First-principles data

Q: What does HSE06 give for Lu2Ge2O7 (lutetium pyrogermanate) in Fd-3m, #227 (on the lattice of Lu2Si2O7)?
A: The calculated smallest direct gap is 6.831 eV.

Q: What does r2SCAN give for ordered Hf0.75Ti0.25C in I4/mmm, #139?
A: The N(E) within ~0.2 eV of EF is 0.124 states/eV per atom.

Task: estimate the PBEsol result for intermetallic ZrNiAuAl in P-3m1, #164.
Answer: formation energy -0.64 eV atom⁻¹

Task: estimate the r2SCAN result for the cesium lutetium scandium fluoride CsLuScF7 in Amm2, #38.
Answer: average ε∞ 2.347 and n∞ (orientational average) 1.532

Q: What does CAM-B3LYP give for the strontium calcium magnesium telluride SrCaMgTe3 in C2/c, #15?
A: The elastic-constant Debye temperature TD is 234.8 K.

Task: estimate the r2SCAN result for ordered Hg0.6Zn0.4Te in I-4m2, #119.
Answer: unit-cell edge length a 4.509 Å, c-axis length 32.04 Å, mass density 6.986 g cm⁻³ and average distance from each atom to its closest neighbor 2.736 Å

Task: estimate the AM05 result for intermetallic MgGaAl in Imma, #74.
Answer: N(E) within ~0.2 eV of EF 0.373 states/eV per atom

Q: What does PBEsol give for TiSi3C4 in R3m, #160?
A: The lowest zone-centre optic mode frequency (negative when imaginary) is 107.2 cm-1.

Q: What does r2SCAN give for ordered InP0.75As0.25 in P3m1, #156?
A: The calculated E_gap is 0.74 eV.

Task: estimate the rev-vdW-DF2 result for intermetallic TaNi6Cd in P4/mmm, #123.
Answer: N(E) within ~0.2 eV of EF 0.886 states/eV per atom

Q: What does PBEsol give for the lithium magnesium bromide Li2MgBr4 in Cmmm, #65 (+0.75% shear strain between [100] and [001]) (remark: without LO-TO splitting)?
A: The highest optical phonon frequency at Γ is 343 cm-1.

Task: estimate the r²SCAN+D3(BJ) result for the sodium gold sulfide NaAuS2 in P4/mbm, #127.
Answer: calculated E_gap 0.93 eV